Computed values

Task: estimate the r2SCAN+rVV10 result for Ca₃N₂H₄ (space group R3̄m).
Answer: largest principal effective mass of holes 1.15 mₑ, splitting between the top two valence bands at the VBM 0.41 eV, closest approach in energy of the next band to the lowest conduction band in the vicinity of the CBM 1.92 eV, closest approach in energy of the top valence band to the next lower band around the VBM 0.27 eV and limited electron DOS mass 3.30 mₑ